crystal & symmetry & system & functional & remark & ionization potential [eV] & measured \\
\hline
Sb$_{2}$SeTe$_{2}$ & R3m & isolated sheet, 2-layer stack & HSE06@PBE & doubtful & 4.50 & - \\
tetragonal zircon bismuth vanadium tetraoxide(110) slab & - & d$_{slab}$ = 5.2 Å & r2SCAN & - & 8.03 & - \\
AlB$_{2}$N$_{2}$P(100) slab & Imm2 & d$_{slab}$ = 5.3 Å & PBE+D3 & - & 4.52 & - \\
boron nitride (BN) & Fmm2 & isolated sheet, 2-layer stack & rSCAN & - & 6.05 & - \\
H-lanthanum orthoborate(010) slab & P2$_{1}$/m & d$_{slab}$ = 7.7 Å & r2SCAN & - & 6.50 & - \\
BiSb3Te6 & Pm & sheet, 1 layer & HSE06 & - & 5.26 & - \\
GaInN$_{2}$(100) slab & Pmn2$_{1}$ & d$_{slab}$ = 10.2 Å & PBE+D3(BJ) & - & 5.50 & - \\
LiSbO3 & R-3 & (11-20) surface, 10.4 Å film & PBEsol & - & 7.30 & - \\
alpha-caesium chloride(110) slab & Pm$\bar{3}$m & d$_{slab}$ = 11.5 Å & HSE06@PBE & - & 6.43 & CsCl (Pm-3m): ionisation energy 7.71 eV (photoelectric threshold) \\
matlockite-type BaFCl(100) slab & - & d$_{slab}$ = 8.9 Å & PBE & - & 6.39 & - \\
Au$_{2}$LiKS$_{2}$(010) slab & Amm2 & d$_{slab}$ = 11.7 Å & PBE & doubtful: the cells may differ in a second way, such as a distortion that only some of them made, so their differences needn't come from the stated change & 4.46 & - \\
NaLaO2 & - & (110) film, about 8 Å thick & HSE06@PBE & - & 4.43 & - \\
WMoS2Se2 & Cm & sheet, 5 layers & PBEsol & - & 5.06 & - \\
LiNaSb$_{2}$Se$_{4}$(010) slab & Cm & d$_{slab}$ = 11.5 Å & SCAN & - & 4.90 & - \\
ZnCdMgO$_{3}$(11$\bar{2}$0) slab & P3m1 & d$_{slab}$ = 7.8 Å & PBE & - & 5.77 & - \\
β-trisilicon tetranitride(0001) slab & - & d$_{slab}$ = 7.3 Å & HSE06@PBE & - & 6.70 & - \\